Calculated properties

According to r2SCAN meta-GGA, SnTi2Sr3O9 [P-3m1, trigonal] (under uniaxial strain of -3.6% in the [11-20] direction, other dimensions fixed) (remark: without LO-TO splitting) has a highest optical phonon frequency at Γ of 888 cm-1.

According to r2SCAN meta-GGA, cesium hafnium bromide [R-3m, rhombohedral] (remark: without LO-TO splitting) has a highest optical phonon frequency at Γ of 200 cm-1.